Simulation summary

Compound & System & Method & Remark & Segregation energy relative to the most stable bulk Rh site (negative = bound) [eV] \\
\hline
fcc Rh Σ27 (1 $\bar{4}$ 1)/($\bar{1}$1 $\bar{4}$ 5) asymmetric grain boundary (θ = 35.4°) with interstitial O & site ranked 1 of 146 from the most stable by a learned potential, 1.09 solute atoms per nm² & RPBE & not checked against measurements & -1.94 \\